SevenNet-0 (machine-learned potential) gives Y2Ni2Te [P-6m2] a formation energy of -0.8 eV per atom.